{"formula": "SiI2 adsorbed on Si-terminated NbSi2(10-12) with 15.6 × 10¹⁴ atoms/cm² of predeposited Si", "case": "1.53 nm² cell", "xc": "rev-vdW-DF2", "remark": "the surface itself rearranges; the layer rearranges into a lower form than its reference; an adsorbed state may be short-lived; the layer has a lower arrangement that the search missed; the layer is metastable", "nearest-neighbour I_ads–Si_surf distance [Å]": 2.90, "nearest-neighbor distance from adsorbate Si to surface Si [Å]": 2.40, "maximum I–Si bond distance in the adsorbate [Å]": 2.64}